Simulation summary

Calculations on interstitial H in amorphous In-Zn oxide (In:Zn = 1:1) (162-atom sample no. 7) with HSE06 (relaxed in HSE06) + transition-state theory with r²SCAN prefactors (remark: a learned potential made the glass; the activation energy is too high, to judge by measurements) yield an effective activation energy of defect diffusion, charge state +1, 100 to 400 °C of 1.15 eV and a log10 of the pre-exponential factor of the diffusion coefficient in cm²/s, q = +1, from 100 to 400 °C of -1.5.
With r2SCAN meta-GGA, we obtain for an In atom (bonded to 6 O; 2.87 Å from the defect) at interstitial H (charge +1; as a hydroxyl; nearest metals In at 2.9 Å, In at 2.9 Å, In at 2.9 Å, In at 3.1 Å and In at 3.1 Å) in amorphous In2O3 (a-In2O3) (remark: such values missed their lab check, which had only other elements; a learned potential made the glass) an indium-115 quadrupolar coupling C_Q of 231 MHz and a quadrupolar asymmetry parameter ηQ of 0.50.